DFT results

Task: estimate the DFT-PBEsol result for a two-dimensional structure of ordered Zr0.75Ti0.25Se2.
Answer: energy of formation -1.25 eV/atom

Task: estimate the DFT (LDA) result for PdPt3 [Pm-3m] (remark: doubtful: it includes the strain energy of another functional's geometry).
Answer: energy of formation 0.03 eV/atom

Task: estimate the DFT-PBE result for NiIr3 [Pm-3m, No. 221].
Answer: energy of formation 0.10 eV/atom

Q: What does DFT-PBEsol give for Sr3MgSe4 [Pm-3m, No. 221]?
A: The energy of formation is -1.77 eV/atom.

Experimentally, SiC (phase not stated) has a formation enthalpy of -65.3 kJ/mol (298 K).
Task: estimate the PBE+D3 result for wurtzite silicon carbide (remark: doubtful: it includes the strain energy of another functional's geometry).
Answer: energy of formation -0.25 eV/atom

Task: estimate the PW91 result for Ag3VO4 (silver orthovanadate) [C2/c, No. 15].
Answer: energy of formation -1.20 eV/atom

Q: What does DFT-PBEsol give for In2AlAs2Sb [P3m1, No. 156]?
A: The energy of formation is -0.17 eV/atom.

Q: What does DFT (LDA) give for MnVO4 [Cmcm, No. 63]?
A: The energy of formation is -2.27 eV/atom.

Q: What does DFT-PBE give for InScO3 [R3c, No. 161]?
A: The energy of formation is -2.52 eV/atom.

Task: estimate the PET-MAD-S 1.6 (machine-learned potential) result for AgLiS [Cmcm, No. 63].
Answer: energy of formation -0.75 eV/atom

Task: estimate the PBE+D3 result for a two-dimensional structure of BiSbI6 [R3, No. 146] (number of layers: 1) (remark: doubtful: it includes the strain energy of another functional's geometry).
Answer: energy of formation -0.64 eV/atom

In experiments on InI (Cmcm), the formation enthalpy is -116.3 kJ/mol (298 K).
Task: estimate the r2SCAN+D4 result for InI (indium(I) iodide) [Cmcm, No. 63] (remark: doubtful: it includes the strain energy of another functional's geometry).
Answer: energy of formation -0.70 eV/atom

Task: estimate the DFT-PBE result for In2GaSb3 [Pm, No. 6].
Answer: energy of formation -0.12 eV/atom

Task: estimate the WC result for Sr2HfTiO6 [I4/m] (remark: doubtful: it includes the strain energy of another functional's geometry).
Answer: energy of formation -3.32 eV/atom

Task: estimate the rev-vdW-DF2 result for a two-dimensional structure of B2O3 (boric oxide) [R-3c, No. 167] (number of layers: 1).
Answer: energy of formation -2.43 eV/atom

Q: What does LAK give for ordered Hf0.25Ti0.75O2 [C222, No. 21] (remark: doubtful: it includes the strain energy of another functional's geometry)?
A: The energy of formation is -3.54 eV/atom.

Q: What does DFT-PBEsol give for Zn3STe2 [P3m1]?
A: The energy of formation is -0.47 eV/atom.

Q: What does DFT (LDA) give for Sc2NbVAl4Sb4 [C222, No. 21] (remark: doubtful: it includes the strain energy of another functional's geometry)?
A: The energy of formation is -0.29 eV/atom.

Task: estimate the DFT-r2SCAN result for In3GaAlP5 [Imm2, No. 44] (remark: doubtful: it includes the strain energy of another functional's geometry).
Answer: energy of formation -0.45 eV/atom

Q: What does DFT (LDA) give for V6BiSb3 [R3m]?
A: The energy of formation is -0.06 eV/atom.

Task: estimate the PET-OMat-S (machine-learned potential) result for Ti2HfCN2 [Immm].
Answer: energy of formation -1.51 eV/atom

Experimentally, CeTe (Fm-3m) has a formation enthalpy of -72 kcal/mol (298 K).
Task: estimate the SevenNet-0 (machine-learned potential) result for rock-salt cerium monotelluride.
Answer: energy of formation -1.39 eV/atom

Task: estimate the PET-OMAD-S (machine-learned potential) result for Ge3C2 [Cm].
Answer: energy of formation 0.75 eV/atom

Measurements on SrTiO3 (Pm-3m) find a formation enthalpy of -400.9 kcal/mol, or -3.477 eV/atom (298 K).
Task: estimate the MACE-MPA-0+D3(BJ) (machine-learned potential) result for SrTiO3 (strontium titanium oxide) [P4/mbm, No. 127].
Answer: energy of formation -3.39 eV/atom